With AM05, we obtain for Nb4Pd8TlInGa2 (Fmmm) a N(E) within ~0.4 eV of E_F of 0.674 states/eV per atom.
Calculations on Al incorporated on the Si sublattice in NaInSi2O6 (C2/c) (1/8 substitution) with DFT-PBEsol yield a calculated largest energy gap near the Fermi level of 3.570 eV and a calculated electronic gap between occupied and empty levels of 0.000 eV.